Calculated properties

| Formula | System | Theory | Remark | Result |
|---|---|---|---|---|
| amorphous SiO$_2$ slab carrying 4.1 F atoms per nm² of surface | etch step (*O)2SiF2 + H2O(g) → (*O)SiF2(OH) + *OH (H2O breaking the Si-O back bond), at the Si that starts bonded to F at 1.56, F at 1.58, O at 1.60 and O at 1.61 Å, whose 1.61 Å bond breaks, 1.45 nm² cell | r2SCAN+rVV10 | not checked against measurements; one patch of a glass that a learned potential made; one site of one small amorphous model; the surface is metastable, as it has a lower form | adsorption energy of the pre-reaction complex (negative if exothermic) -0.37 eV; ΔE$_{rxn}$ from isolated reactants to product -0.09 eV; energy change on forming the product from the separated reactants at the most favourable site identified -0.30 eV |
| dimer-reconstructed Si(100)-(2×1) surface with each dimer atom capped by one Cl | etch step (*Ge)(*Si)SiCl2 + Cl(g) → (*Si)SiCl3 + *Ge• (Cl• breaking the Si-Ge back bond, from the Si side; once the site has reacted with 1 Cl2; Ge in place of one of the site's Si neighbours), 1.18 nm² cell | HSE06-D3(BJ)//r2SCAN+rVV10 | not checked against measurements; includes the strain of a crowded layer; without the halogen atom's spin-orbit coupling | adsorption energy of the unreacted molecule (negative = exothermic) -0.33 eV; reaction energy referenced to the separated reactants -2.58 eV |